crystal, case, functional, remark, "ε(+1/0) − E_VBM, Si0.25Ge0.75 [eV]"
V_Ge near the SiO2/Si0.25Ge0.75(001) interface (Si0.25Ge0.75 strain-relaxed), "2.1 Å from interface 2 on the Si0.25Ge0.75 side, at a site with 2 Ge and 2 Si nearest neighbours", TASK, one site in one model; one charge is only metastable; not converged with the cell's size; the same calculation in HSE06 missed its lab check, -0.38